At the ωB97X-D3(BJ) level, gaseous SiCl(OMe) (name: chloro(methoxo)silicon) shows a zero-point energy of 1.207 eV, a lowest harmonic wavenumber of 57 cm-1 and a highest harmonic wavenumber of 3159 cm-1.